According to r2SCAN ΔSCF, a Zr atom (bonded to 6 O at 2.03 to 2.24 Å; 3.5 Å from the defect's centre; 3.2 Å into the orthorhombic Hf0.5Zr0.5O2 from the electrode's outer plane that the polarization points towards) at N on O's site (in the electrode's outer plane that the polarization points towards) in a stack of metal–insulator–metal stack of o-Hf0.5Zr0.5O2 and two W(001) contacts, enriched in oxygen by 6.0 atoms per nm² (remark: atoms' shifts narrowly missed their lab check; one small model of the interface; the stack has a lower, rebuilt form; includes a wider rearrangement of the stack; atoms move off their sites; a final state screened by an electron from the metal, up to 1 eV under the poorly screened one; the oxide's binding energies are probably too high) has a ΔE_B(Zr 3d) relative to ZrF4 vapor (solid referred to the Fermi level, vapor to the vacuum level) of -9.28 eV.